First-principles data

Task: estimate the r2SCAN on HSE06 geometries result for a Ti_i center in α-GaN (charge +3, spin 1/2, about Cs symmetry, nucleus: Ga with 4 N at 1.83 to 2.21 Å, 1 Ti at 2.46 Å and 3 Ga at 2.63 to 2.72 Å, 2.46 Å from the atom with the most spin) (remark: the isotropic part lacks core polarization; in a test radical the isotropic part was over 25% off the all-electron value).
Answer: A_iso(⁶⁹Ga) 2.74 MHz and axial hyperfine coupling constant b of ⁶⁹Ga (with A∥ = a + 2b) 15.9 MHz